First-principles data

AuPt2, film, in (0001) orientation,, about 14 Å thick ({111} on the underlying cubic axes) by r2SCAN+SOC → density of states within about 0.2 eV of the Fermi level 0.935 states/eV per atom
ordered NiSe0.5S1.5 (P-3m1, #164), 2D slab, 2 layers by MS1 → density of states within about 0.2 eV of the Fermi level 0.406 states/eV per atom
Ir2Pt (P-3m1), (0001) surface, 20.0 Å film by HSE06 hybrid DFT → density of states within about 0.2 eV of the Fermi level 0.948 states/eV per atom
AuY3Zn2(11-20) slab (P-3m1, #164), 12.5 Å film by r2SCAN+SOC → density of states within about 0.2 eV of the Fermi level 0.724 states/eV per atom
AuPdSn (I4mm, #107) by OFR2 → density of states within about 0.2 eV of the Fermi level 0.374 states/eV per atom, mean Fermi velocity 9.080 10⁵ m/s
CNNbTa(11-20) slab (P3m1, #156), 8.9 Å film by r2SCAN meta-GGA (remark: doubtful: the average over energy may be far from the value at the Fermi level itself, and can even change the other way) → density of states within about 0.2 eV of the Fermi level 0.507 states/eV per atom
AsSc4Te3(100) slab (I4/mmm, #139), 11.4 Å film by r2SCAN+SOC → density of states within about 0.2 eV of the Fermi level 0.734 states/eV per atom
Cu2Ni(0001) slab (P-3m1, #164), 18.4 Å film by HSE06 hybrid DFT → density of states within about 0.2 eV of the Fermi level 0.405 states/eV per atom
NSc3Si, film, in (100) orientation,, about 9 Å thick (on the ordered crystal's own axes), with Lu for the outermost Sc by MS0 → density of states within about 0.2 eV of the Fermi level 0.765 states/eV per atom
Ni4Ru(001) slab (Immm, #71), 12.4 Å film by r2SCAN-L → density of states within about 0.2 eV of the Fermi level 1.391 states/eV per atom
AgSr4 (Fdd2, #43) by MS-PBEl → density of states within about 0.2 eV of the Fermi level 0.966 states/eV per atom
MgY8S4 (I4/m), (101) surface, 11.0 Å film by SOGGA → density of states within about 0.2 eV of the Fermi level 0.897 states/eV per atom